Simulation summary

r2SCAN gives Zr27O11 (P321) a net magnetic moment μ of 0.00 μ_B/atom.